Computed values

When Li(N₂H₄)(BH₄) (Cc) is calculated with r²SCAN+rVV10, the electrons per atom (filled shells, B 2p) is 2.9, the band centre from the valence band top (filled shells, B 2p) is -1.32 eV, the electrons per atom (filled shells, N 2p) is 3.9, the band centre from the valence band top (filled shells, N 2p) is -3.93 eV, the electrons per atom (filled shells, H 1s) is 0.7 and the band centre from the valence band top (filled shells, H 1s) is -3.43 eV. When InGaBr₃ (P2₁/c) is calculated with r²SCAN+rVV10, the electrons per atom (filled shells, In 5s) is 1.9, the band centre from the valence band top (filled shells, In 5s) is -2.27 eV, the electrons per atom (filled shells, In 5p) is 0.8, the electrons per atom (filled shells, Ga 4s) is 1.1, the band centre from the valence band top (filled shells, Ga 4s) is -6.53 eV and the electrons per atom (filled shells, Ga 4p) is 1.7. When Pr₃WO₆(BO₃) (P6₃) is calculated with r²SCAN, the electrons per atom (filled shells, Pr 5d) is 1.1, the band centre from the valence band top (filled shells, Pr 5d) is -2.49 eV, the electrons per atom (filled shells, W 5d) is 3.0, the band centre from the valence band top (filled shells, W 5d) is -3.95 eV, the electrons per atom (filled shells, B 2p) is 1.0 and the band centre from the valence band top (filled shells, B 2p) is -4.09 eV. When C₉H₁₆B₁₀N₂ (P1̄) is calculated with r²SCAN+rVV10, the electrons per atom (filled shells, C 2p) is 2.8, the band centre from the valence band top (filled shells, C 2p) is -4.91 eV, the electrons per atom (filled shells, H 1s) is 0.8, the band centre from the valence band top (filled shells, H 1s) is -4.69 eV, the electrons per atom (filled shells, B 2p) is 2.1 and the band centre from the valence band top (filled shells, B 2p) is -4.36 eV. When CsSbTeO6 (P312) is calculated with r²SCAN, the electrons per atom (filled shells, Te 5s) is 0.8, the band centre from the valence band top (filled shells, Te 5s) is -9.12 eV, the electrons per atom (filled shells, Te 5p) is 1.3, the band centre from the valence band top (filled shells, Te 5p) is -4.64 eV, the electrons per atom (filled shells, O 2p) is 5.0 and the band centre from the valence band top (filled shells, O 2p) is -1.80 eV. When Ba₂Ir₂ZnSn₃ (Cm) is calculated with r²SCAN, the electrons per atom (filled shells, Ba 5p) is 6.0, the band centre from the Fermi level (filled shells, Ba 5p) is -13.91 eV, the electrons per atom (filled shells, Ir 5d) is 8.4, the band centre from the Fermi level (filled shells, Ir 5d) is -2.36 eV, the electrons per atom (filled shells, Zn 3d) is 10 and the band centre from the Fermi level (filled shells, Zn 3d) is -7.26 eV. We ran r²SCAN on ZrNi₂Zn (P6₃/mmc) and found that its electrons per atom (filled shells, Zr 4d) is 3.3, its band centre from the Fermi level (filled shells, Zr 4d) is -2.47 eV, its electrons per atom (filled shells, Ni 3d) is 8.9, its band centre from the Fermi level (filled shells, Ni 3d) is -2.04 eV, its electrons per atom (filled shells, Zn 3d) is 9.9 and its band centre from the Fermi level (filled shells, Zn 3d) is -7.33 eV. We ran r²SCAN+U on KAg₂NpBr₈ (P1̄) and found that its electrons per atom (filled shells, K 3p) is 6.0, its band centre from the Fermi level (filled shells, K 3p) is -13.07 eV, its electrons per atom (filled shells, Ag 4d) is 9.8, its band centre from the Fermi level (filled shells, Ag 4d) is -2.87 eV, its electrons per atom (filled shells, Np 6d) is 2.2 and its electrons per atom (filled shells, Np 5f) is 3.8.